Bi2 S1 Se2 (space group P2/m, No. 10)
functional: PBEsol+D3
remark: doubtful: it includes the strain energy of another functional's geometry
ΔH_mix relative to Bi₂S₃ (R-3m) and Bi₂Se₃ (R-3m): 9.852 meV per atom